Calculated properties

SnSi3C4 (space group No. 156) by MACE-MPA-0 (machine-learned potential) → mean atomic volume 11.9 Å³ per atom
diiron arsenide (space group No. 129) by PBEsol → length of lattice vector a 3.570 Å, unit-cell parameter c 5.779 Å, ρ 8.413 g/cc, nearest-neighbor distance averaged over all atoms 2.361 Å, shortest interatomic distance 2.357 Å; vs lab value: a = 3.63, c = 5.98 Å (C38)
rutile hafnium dioxide(001), 6.4 Å thick layer by r2SCAN → surface formation energy 1.77 J/m²
HfTaSe2Te2 (space group No. 6), isolated sheet, layer count 1 by PBEsol (remark: doubtful) → work function φ 4.49 eV
HfNi2Si2(100) (space group No. 139), 7.5 Å thick layer by PBE → N(E) within ~0.2 eV of E_F 0.846 states/eV per atom
Ga3Al5As8 (space group No. 156) by HSE06@PBE → computed widest gap in the density of states around E_F 1.558 eV, computed HOMO-LUMO gap 1.558 eV
CrNiTe2, film, in (11-20) orientation,, thickness ≈ 8 Å, Se substituted for the outermost Te by PBE → work function φ 4.79 eV
In5Ga2P7 (space group No. 8), In-site Sn (site 3 of 3), 1/10 substitution by PBE → substitution energy E_sub 1.06 eV